DFT results

With Stillinger-Weber (force field), we obtain for Cd6S3Se2Te (P3m1) (-1.5% biaxial strain in the (0001) plane) a volume of 26.6 Å^3/atom.